Calculated properties

| formula | symmetry | case | theory | formation energy per atom [eV atom⁻¹] |
|---|---|---|---|---|
| monoclinic K2Bi2Ta2WO12 | Pc | spin polarisation off | r2SCAN meta-GGA | -2.40 |
| cubic Nb4Re3Sn | Im-3m | - | r2SCAN meta-GGA | -0.06 |
| tetragonal SrHCl | P4/nmm | - | r2SCAN meta-GGA | -1.82 |
| K2CaMgH6 | Fm-3m | - | r2SCAN meta-GGA | -0.42 |
| orthorhombic NaTi3N4 | Pmmm | - | r2SCAN meta-GGA | -1.50 |
| cubic Ca3AsCl3 | Pm-3m | - | r2SCANh | -2.34 |
| cubic SrRhH3 | Pm-3m | - | DFT (PBEsol) | -0.61 |
| rhombohedral TlSnF3 | R3m | - | r2SCAN+rVV10 | -2.19 |
| tetragonal Sr2Ag | I4/mmm | - | vdW-DF-cx | -0.18 |
| sulvanite Cu3NbS4 | - | - | r2SCAN meta-GGA | -0.71 |
| Li2Bi | Cmcm | - | r2SCAN+rVV10 | -0.52 |
| monoclinic GeWO4 | Cc | - | r2SCAN+D4 | -1.98 |